Computed values

HSE06 predicts that LaYSiO4(CN2) (P21/c) has a calculated minimum direct energy gap of 5.30 eV.

HSE06 predicts that Ba7TiN6 (Pbcn) has a calculated minimum direct energy gap of 2.14 eV.

HSE06 gives FeP4 (C2221) a calculated minimum direct energy gap of 2.19 eV. In the lab, FeP4 (monoclinic, P21/c) shows a band gap of 0.32 eV (300 K, thermal gap, twice the resistivity activation energy, resistivity vs temperature).

HSE06 gives KLaSiSe4 (P21) a calculated minimum direct energy gap of 3.21 eV.